DFT results

Crystal & System & Theory & Remark & Result \\
\hline
missing As atom near the interface of Al$_2$O$_3$ on In$_{0.5}$Ga$_{0.5}$As(001) terminated by cations & 7.9 Å into the In0.5Ga0.5As from interface 1, the upper cation-terminated (001) face of In0.5Ga0.5As against Al2O3, at a site bonded to 2 Ga + 2 In & TASK & one site in one model; shallow levels aren't counted & q(E$_F$ = E$_{VBM}$), In$_{0.5}$Ga$_{0.5}$As 1 e; stable charge state for the Fermi level at the In$_{0.5}$Ga$_{0.5}$As conduction band minimum -1 e \\
interstitial H in amorphous InGaZnO4 (cooled at 3 K/ps) & - & DD-PBE0 + transition-state theory with r2SCAN prefactors & a learned potential made the glass; the activation energy is too high, to judge by measurements & standard deviation over samples of E$_a$ for defect diffusion, charge state +1, T from 100 to 400 °C 0.14 eV \\
a Si vacancy near the interface of SiO2 on the polar faces of 4H-SiC (model 4) & 1.3 Å into the 4H-SiC from interface 2, the C face, (000-1), of 4H-SiC against SiO2, at a site bonded to 4 C & DFT-r2SCAN & one site in one model; a metastable level in HSE06; the defect moves or rebonds away from this site; includes a wider rearrangement of the stack; its rebonding leaves an atom further out short of a bond; not converged with the cell's size; the same calculation in HSE06 missed its lab check & E(+1/0) − E$_V$ in terms of the 4H-SiC valence band edge 2.25 eV \\
reaction Ni(tmeda)Cl2* → Ni(CH3N(CH3)CH2CHN(CH3)CH3)Cl2* + H* on Al/Ni-terminated NiAl(110) precovered with 3.0 CH3CH(CH2)CH3 per nm² & 1.64 nm² cell, tmeda: tetramethylethylenediamine & harmonic transition-state theory on rev-vdW-DF2 & this method missed its lab check on clean surfaces' barriers; the layer rearranges into a higher form than its reference, and a lower one may exist; may be too fast, as any rise to the separated fragments isn't counted & log10 of the rate constant of the forward reaction in s⁻¹ at 200 °C -12.2; log10 of the rate constant of the forward reaction in s⁻¹ at 300 °C -7.9; log10 of the rate constant of the forward reaction in s⁻¹ at 400 °C -4.9; log10 of the reactive sticking coefficient at 300 °C, neglecting site blocking by the layer -14.3 \\